{"compound": "K2SrBe2F8", "space_group": "R-3m", "method": "HSE06", "calculated widest gap near the Fermi level [eV]": 9.691, "calculated gap between filled and empty levels [eV]": 9.691}
{"compound": "tetragonal Sr2Ca2SbBiO", "space_group": "I4mm, No. 107", "method": "r2SCAN+rVV10", "calculated smallest direct gap [eV]": 1.219}
{"compound": "tetragonal Ba2Au4ZnGe3", "space_group": "P-4m2, No. 115", "system": "neutral gold-site vacancy (site 1 of 3), 30-atom cell, chemical potentials of the pure elements", "method": "PET-OMAD-S (machine-learned potential)", "defect formation energy [eV]": 0.93}
{"compound": "β-Ti3Au", "system": "niobium on the gold site, 1-in-8 replacement", "method": "r2SCAN+rVV10", "density of states within about 0.4 eV of the Fermi level [states/eV per atom]": 1.136}
{"compound": "monoclinic BaLaAlS4", "space_group": "P2_1/m, No. 11", "system": "zirconium on the lanthanum site, 1-in-4 replacement", "method": "WC", "remark": "doubtful: the moment doesn't fit the electron count, so bands are partly filled on this k-mesh", "net spin moment of the cell [μB]": 0.556, "largest spin moment on one atom [μB]": 0.310}
{"compound": "hexagonal La2PdAgGe2", "space_group": "P-6m2, No. 187", "system": "gold on the silver site, dopant: Au, 25%", "method": "r2SCAN", "remark": "doubtful", "density of states within about 0.4 eV of the Fermi level [states/eV per atom]": 0.550}
{"compound": "BeHg2Te3", "space_group": "Cmc21", "system": "(100) surface, 13.1 Å film", "method": "HISS", "electron affinity [eV]": 3.56}
{"compound": "1T'-tungsten(IV) telluride", "space_group": "P2_1/m, No. 11", "system": "two-dimensional (2D) nanosheet, 2-layer-thick film", "method": "optB88-vdW", "density of states within about 0.2 eV of the Fermi level [states/eV per atom]": 0.175}
{"compound": "orthorhombic Ag2Ga3Sn3", "space_group": "C222, No. 21", "method": "HSE06", "remark": "doubtful: it relaxed to a cell whose proportions differ from the given one's by over 8%", "calculated band gap [eV]": 0.00}
{"compound": "MgCoAs", "space_group": "Pnma", "system": "(110) surface, 5.0 Å film", "method": "HSE06", "remark": "doubtful: it includes the strain energy of another functional's geometry", "surface energy [J/m2]": 0.48}
{"compound": "rhombohedral gold", "space_group": "R-3m, No. 166", "system": "neutral vacancy, 27-atom cell, chemical potentials of the pure elements", "method": "SOGGA", "remark": "doubtful: it includes the strain energy of another functional's geometry", "defect formation energy [eV]": 0.93, "measured": "Au (Fm-3m): vacancy formation energy = 0.94 eV (monovacancy formation enthalpy, quenching)"}
{"compound": "cubic Ni4CuIn", "space_group": "F-43m, No. 216", "system": "neutral oxygen interstitial, 24-atom cell, chemical potentials of the pure elements", "method": "BLYP", "remark": "not the ground state; doubtful: it includes the strain energy of another functional's geometry", "defect formation energy [eV]": 0.08}
{"compound": "tetragonal RuCoNiAl3", "space_group": "P4mm, No. 99", "system": "lead on the aluminum site (next to 6 Al, 4 Co and 4 Ni), 1-in-12 replacement", "method": "AM05", "density of states within about 0.4 eV of the Fermi level [states/eV per atom]": 0.486, "spin polarisation near the Fermi level [%]": 0.49, "net spin moment of the cell [μB]": 0.437, "largest spin moment on one atom [μB]": 0.139}
{"compound": "orthorhombic IrNi5", "space_group": "Amm2, No. 38", "system": "(010) face, 3.8 Å thick film", "method": "r2SCAN", "surface energy [J/m2]": 2.43}
{"compound": "monoclinic Ta3Mo3C5N", "space_group": "P2, No. 3", "method": "r2SCAN", "volume [Å³/atom]": 10.8}
{"compound": "hexagonal BaCuSn", "space_group": "P-6m2, No. 187", "system": "neutral barium-site vacancy, 24-atom cell, chemical potentials of the pure elements", "method": "HSE06", "remark": "doubtful: it includes the strain energy of another functional's geometry", "defect formation energy [eV]": 3.66}
{"compound": "MnIr2Al3", "space_group": "P4/mmm", "system": "(101) surface, 11.2 Å film", "method": "PBEsol", "work function [eV]": 4.44}
{"compound": "hexagonal Ru2CoCu", "space_group": "P-6m2, No. 187", "method": "PBEsol", "remark": "doubtful", "net moment [μB/atom]": 0.22}
{"compound": "cubic Ga3Se4", "space_group": "P-43m, No. 215", "system": "neutral selenium-site vacancy, 28-atom supercell", "method": "PBEsol", "mean outward shift of the defect site's first shell of neighbours [Å]": -0.615, "largest shift of a host atom [Å]": 0.625}
{"compound": "orthorhombic ordered Li2BaAs1.5P0.5", "space_group": "Amm2, No. 38", "method": "PET-OMAD-S (machine-learned potential)", "shear modulus (Hill average) [GPa]": 32.41, "Young's modulus (Hill average) [GPa]": 76.97, "highest zone-centre vibration of the computed cell [cm⁻¹]": 370.3, "energy of mixing from Li2BaAs2 and Li2BaP2 in the I4/mmm structure [meV/atom]": 4.221, "Poisson's ratio (Hill average)": 0.187, "longitudinal speed of sound in a polycrystal [km/s]": 4.356}
{"compound": "tetragonal LaPdGeN", "space_group": "P4/nmm, No. 129", "system": "(100) face, 5.9 Å thick film", "method": "r2SCAN", "mean distance to the nearest neighbour [Å]": 2.128, "distance between the film's outermost nuclei [Å]": 4.440, "shortest distance between two atoms [Å]": 1.865}
{"compound": "trigonal Ca3Mg4Y2", "space_group": "P-3m1, No. 164", "system": "(11-20) face, 11.0 Å thick film", "method": "HISS", "calculated band gap [eV]": 0.00}
{"compound": "Fe10B4GaGe", "space_group": "I422", "method": "PBEsol", "energy of formation [eV/atom]": -0.27}
{"compound": "hexagonal Sr3MnN3", "space_group": "P6_3/m, No. 176", "method": "PBEsol", "net moment [μB/atom]": 0.16}
{"compound": "CsCu4S3", "space_group": "P4/mmm", "system": "Cl substituting for S (8-fold site), 8.33% Cl", "method": "r2SCAN", "lattice constant a [Å]": 3.966, "lattice constant c [Å]": 9.846, "mean distance from the doped site to its 8 nearest neighbours [Å]": 2.820, "change in volume per atom [%]": 2.659}
{"compound": "Ga6AlP4As3", "space_group": "Imm2", "system": "neutral As-on-Ga antisite (site 2 of 6), 28-atom cell, from the pure elements", "method": "r2SCAN", "defect formation energy [eV]": 2.70}
{"compound": "hexagonal BaNi3Zn2", "space_group": "P6/mmm, No. 191", "system": "gallium on the zinc site, dopant: Ga, 16.7%", "method": "r2SCAN+rVV10", "density of states within about 0.4 eV of the Fermi level [states/eV per atom]": 0.460}
{"compound": "wolframite-type magnesium wolframate", "system": "silver on the magnesium site, 1-in-4 replacement", "method": "PBEsol", "substitution energy [eV]": 6.60}
{"compound": "trigonal VW4CrN6", "space_group": "P3m1, No. 156", "system": "nickel on the chromium site, 1-in-4 replacement", "method": "PBEsol", "remark": "doubtful: the result may have an error that comes from the set-up or the analysis", "mean distance from the doped site to its 6 nearest neighbours [Å]": 2.166}
{"compound": "trigonal SrSn2Se3", "space_group": "P-3m1, No. 164", "system": "neutral selenium-site vacancy (next to 6 Sn), 24-atom cell, chemical potentials of the pure elements", "method": "HSE06", "remark": "doubtful: it includes the strain energy of another functional's geometry", "defect formation energy [eV]": 2.14}
{"compound": "hexagonal VFeSb", "space_group": "P6_3/mmc, No. 194", "system": "(11-20) face, 4.3 Å thick film", "method": "r2SCAN", "remark": "doubtful", "surface energy [J/m2]": 0.26}
{"compound": "orthorhombic BaIr2In5", "space_group": "Immm, No. 71", "method": "LDA", "density of states within about 0.2 eV of the Fermi level [states/eV per atom]": 0.501}